Calculations on SrHo$_2$S$_4$ [Pnma] with r2SCAN shifted to the HSE06 gap yield a refractive index along the a axis at 589 nm of 2.41, a refractive index at 589 nm for light polarized along b of 2.48 and a refractive index along the c axis at 589 nm of 2.46.
Calculations on C15H8BrNS2 [P-1, #2] with r2SCAN+rVV10 shifted to the HSE06 gap yield a principal refractive index at 589 nm (8° from b) of 1.61, a n (λ = 589 nm, E at 32° to a) of 2.17 and a refractive index at 589 nm at 27° to the c axis of 2.59.